According to r2SCAN+U ΔSCF, scaled to measurement, strontium thioaluminate [Cccm] has an estimated lowest Eu²⁺ 4f→5d absorption energy of 2.82 eV.

According to r2SCAN+U ΔSCF, scaled to measurement, Ba2SrBr6 [Immm] has an estimated lowest Eu²⁺ 4f→5d absorption energy of 3.18 eV.

According to r2SCAN+U ΔSCF, scaled to measurement, K4NaAlO4 [I222] has an estimated lowest Eu²⁺ 4f→5d absorption energy of 1.49 eV.

At the r2SCAN+U ΔSCF, scaled to measurement level, hexagonal BaBr2 [P-62m] shows an estimated lowest Eu²⁺ 4f→5d absorption energy of 3.29 eV.

At the r2SCAN+U ΔSCF, scaled to measurement level, barium hydride bromide [P4/nmm] shows an estimated lowest Eu²⁺ 4f→5d absorption energy of 3.02 eV.

At the r2SCAN+U ΔSCF, scaled to measurement level, KBe2F5 [P321] shows an estimated lowest Eu²⁺ 4f→5d absorption energy of 3.10 eV.

At the r2SCAN+U ΔSCF, scaled to measurement level, strontium aluminum fluoride [C2/c] shows an estimated lowest Eu²⁺ 4f→5d absorption energy of 3.45 eV.

At the r2SCAN+U ΔSCF, scaled to measurement level, cubic perovskite LiSrF3 shows an estimated lowest Eu²⁺ 4f→5d absorption energy of 3.59 eV.

According to r2SCAN+U ΔSCF, scaled to measurement, BaCaSiSeS3 [Pnma] has an estimated lowest Eu²⁺ 4f→5d absorption energy of 2.79 eV.

According to r2SCAN+U ΔSCF, scaled to measurement, Rb2LiPS4 [P4_2/nnm] has an estimated lowest Eu²⁺ 4f→5d absorption energy of 2.48 eV.

According to r2SCAN+U ΔSCF, scaled to measurement, RbKGeF6 [F-43m] has an estimated lowest Eu²⁺ 4f→5d absorption energy of 3.89 eV.